r2SCAN+D3(BJ) gives AlTe (R-3m) (-0.75% biaxial strain in the (0001) plane) a strain normal to the (0001) plane of 0.427 %.
r2SCAN+rVV10 gives ordered W0.75Mo0.25Se2 (P-6m2) (under biaxial strain of +2.4% in the (0001) plane) a strain normal to the (0001) plane of -1.066 %.
r2SCAN gives In2Y2S (R-3m) (under biaxial strain of -1% in the (0001) plane) a strain normal to the (0001) plane of 0.682 %.
r2SCAN+D3(BJ) gives Mo2WS5Te (P3m1) (under biaxial strain of +0.5% in the (0001) plane) a strain normal to the (0001) plane of -0.358 %.
HSE06 gives AuAg3TeSe (R3) (under biaxial strain of -0.8% in the (0001) plane) a strain normal to the (0001) plane of 0.333 %.
r2SCAN predicts that AlZnAsSe (R3m) (under biaxial strain of -0.5% in the (0001) plane) has a strain normal to the (0001) plane of 0.267 %.
r2SCAN predicts that RhLa2 (R-3m) (under biaxial strain of -1.6% in the (0001) plane) has a strain normal to the (0001) plane of 3.071 %.
HSE06 gives GaCdSbSe (R3m) (under biaxial strain of -2% in the (0001) plane) a strain normal to the (0001) plane of 1.185 %.
r2SCAN gives InAlMo2O8 (P-3m1) (+1% biaxial strain in the (0001) plane) a strain normal to the (0001) plane of -1.038 %.
r2SCAN gives Cd3Hg2S4Se (R3m) (under biaxial strain of +2% in the (0001) plane) a strain normal to the (0001) plane of -1.899 %.
r2SCAN+D3(BJ) gives ZrS2 (R-3m) (-2% biaxial strain in the (0001) plane) a strain normal to the (0001) plane of 0.990 %.
r2SCAN gives InTi5 (P-62m) (under biaxial strain of -1% in the (0001) plane) a strain normal to the (0001) plane of 0.627 %.
r2SCAN predicts that ZnHf2N (R-3m) (under biaxial strain of -2.4% in the (0001) plane) has a strain normal to the (0001) plane of 2.096 %.
r2SCAN+D3(BJ) predicts that SnHfS2Se2 (P-3m1) (under biaxial strain of -1% in the (0001) plane) has a strain normal to the (0001) plane of 0.589 %.
r2SCAN+rVV10 gives Sn2As2Te5 (P-3m1) (under biaxial strain of +1% in the (0001) plane) a strain normal to the (0001) plane of -1.229 %.
HSE06 predicts that LiCsGeF6 (P312) (under biaxial strain of +3% in the (0001) plane) has a strain normal to the (0001) plane of -1.890 %.
r2SCAN gives MoB3 (R-3m) (under biaxial strain of +2.4% in the (0001) plane) a strain normal to the (0001) plane of -1.666 %.
r2SCAN+D3(BJ) predicts that Sn2ZrS5Se (P3m1) (under biaxial strain of -0.8% in the (0001) plane) has a strain normal to the (0001) plane of 0.499 %.
r2SCAN gives Y2O2Se (P-3m1) (+3.6% biaxial strain in the (0001) plane) a strain normal to the (0001) plane of -2.504 %.
r2SCAN predicts that Al5InN4As2 (R3) (under biaxial strain of +0.8% in the (0001) plane) has a strain normal to the (0001) plane of -0.467 %.
HSE06 gives Zn2Cd6SSe7 (P3m1) (under biaxial strain of +3% in the (0001) plane) a strain normal to the (0001) plane of -2.304 %.
HSE06 gives ordered CdS0.4Se0.6 (R3m) (under biaxial strain of +1% in the (0001) plane) a strain normal to the (0001) plane of -0.825 %.
r2SCAN+D3(BJ) gives SnS2 (R-3m) (under biaxial strain of +0.8% in the (0001) plane) a strain normal to the (0001) plane of -0.611 %.
r2SCAN predicts that GaInPSb (P3m1) (under biaxial strain of -2% in the (0001) plane) has a strain normal to the (0001) plane of 0.966 %.